First-principles data

compound  symmetry  system  method  remark  result  experiment
HfV2Rh9  P-3m1  -0.8% biaxial strain in the (0001) plane  r2SCAN+SOC  -  mean density of states in a window of roughly ±0.4 eV centred on EF 0.661 states/eV per atom  -
L12 FePt3  -  -  r2SCAN+rVV10  not the ground state  mean density of states in a window of roughly ±0.4 eV centred on EF 0.792 states/eV per atom; DOS spin polarization near EF -31.29 %; maximum local spin moment 3.570 μ_B  ordered moment = 3.3 μB (Cu3Au type, for Fe, 0 K, saturation moment)